W7Mo (R-3m)
functional: r²SCAN
net spin moment: 0.00 μB per atom

Ba2SnGeO6 (P63/mmc)
functional: r²SCAN
crystal density: 6.94 g cm⁻³
formation energy with respect to competing phases: 39 meV atom⁻¹
cohesive energy per atom: 5.27 eV/atom

GdTaB4 (Pbam)
functional: r²SCAN
volume per atom: 11.1 Å³/atom

K2MgMn2P2F2 (I4/mmm)
functional: r²SCAN
crystal density: 3.41 g cm⁻³
formation energy with respect to competing phases: 45 meV atom⁻¹
cohesive energy per atom: 3.76 eV/atom

AlGeSe (P63mc)
functional: r2SCAN+rVV10
computed band gap Eg: 1.04 eV

LaCr2B3 (P-3m1)
functional: r²SCAN
formation energy: -0.34 eV/atom

Nb4Mn6NiBe(01-12) surface (P-3m1), no spin
functional: GGA-PBEsol
surface energy γ: 3.33 J m⁻²

Sn2IrO6 (Pmn21)
functional: r2SCAN+rVV10
remark: the magnetic order is undecided
net spin moment: 0.02 μB per atom

SrNiN (Cmcm)
functional: a test of r2SCAN's magnetic order (no splitting calculated)
remark: not an altermagnet
average altermagnetic spin splitting (HSE06): 0.000 eV

Sc2HfSi (I41)
functional: r²SCAN
maximum local magnetic moment: 0.20 μB
volume magnetization μ0M: 0.00 T
absolute DOS spin polarization at EF: 0.00 %
energy gain of the FM state over the most stable alternative spin configuration: -4 meV per magnetic atom

Fe3Ni2CuSi12 (P4/mmm)
functional: r²SCAN
volume per atom: 12.9 Å³/atom

MgGaAlSnAs4 (I-4)
functional: r2SCAN+rVV10
G-modulus: 34 GPa
elastic modulus (E): 86 GPa